Computed values

formula & symmetry & case & functional & remark & result \\
\hline
hydroxylated bixbyite Y2O3(111), with 3.1 bridging OH per nm² & - & surface Y atom (bonded to 6 O, and to Cl of the adsorbate; 1.4 Å below the adsorbate-free surface's top heavy atom) beside the adsorbed product of the step O-H* + TiCl4 → O-TiCl3* + HCl, coverage 0.52 per nm² & r2SCAN on r2SCAN+rVV10 geometries & the product may have lower forms & Bader charge of Y (ground state) 2.22 e; Bader charge of Y (with the core hole, counting its charge) 2.52 e \\
monoclinic ZrO2 & P21/c & N on O's site next to Si on Zr's site, in its lowest form at each charge & HSE06 & not checked against measurements & lowest principal value of the elastic dipole (positive if it expands the crystal) (charge -1, Fermi level at the valence band top) -3.3 eV; middle principal value of the elastic dipole (positive if it expands the crystal) (charge -1, Fermi level at the valence band top) 1.9 eV; highest principal value of the elastic dipole (positive if it expands the crystal) (charge -1, Fermi level at the valence band top) 8.0 eV \\